DFT results

amorphous InGaZnO4 of low density (5.53 g/cm³), O atom (bonded to 1 Ga and 3 Zn; 3.79 Å from the defect) at interstitial H (charge -1; as a hydroxyl; nearest metals In at 2.5 Å, Ga at 2.5 Å, Ga at 2.6 Å, Zn at 2.6 Å and In at 3.1 Å) by HSE06 on r2SCAN geometries (remark: such values missed their lab check; a learned potential made the glass; metals trap two of the electrons, and in HSE06 such forms are almost never as stable as charge +1; includes a lasting rearrangement of the glass) → ¹⁷O quadrupolar coupling constant C_Q 1.77 MHz